Computed values

Q: What does r2SCAN meta-GGA give for NaAg2GaCl6 (R3)?
A: The lowest Γ-point phonon frequency excluding acoustic modes (imaginary reported as negative) is 34.76 1/cm.

Q: What does r²SCAN+D3(BJ) give for Zr2TiS3H3I3 (Cm)?
A: The lowest Γ-point phonon frequency excluding acoustic modes (imaginary reported as negative) is 102.3 1/cm.

Task: estimate the r2SCAN meta-GGA result for ordered PbBeS0.5Se1.5 (P3m1).
Answer: lowest Γ-point phonon frequency excluding acoustic modes (imaginary reported as negative) -25.34 1/cm

Task: estimate the GGA-PBEsol result for CuInGe (F-43m).
Answer: lowest Γ-point phonon frequency excluding acoustic modes (imaginary reported as negative) 58.13 1/cm

Task: estimate the HSE06 hybrid DFT result for RhGe2 (Fm-3m).
Answer: lowest Γ-point phonon frequency excluding acoustic modes (imaginary reported as negative) 165.9 1/cm

Q: What does GGA-PBEsol give for CaSbO2Cl (P21/m) (+1% biaxial strain in the (001) plane)?
A: The lowest Γ-point phonon frequency excluding acoustic modes (imaginary reported as negative) is 81.81 1/cm, the average electronic part of the relative permittivity is 4.006 and the directionally averaged long-wavelength refractive index is 2.002.

Q: What does r2SCAN meta-GGA give for ZrSi2CGe2 (Imm2) (-3% biaxial strain in the (100) plane)?
A: The lowest Γ-point phonon frequency excluding acoustic modes (imaginary reported as negative) is 47.64 1/cm.

Q: What does HSE06 hybrid DFT give for LaPt2Ge2 (I4/mmm) (on the lattice of LaFe2Ge2)?
A: The lowest Γ-point phonon frequency excluding acoustic modes (imaginary reported as negative) is 55.65 1/cm.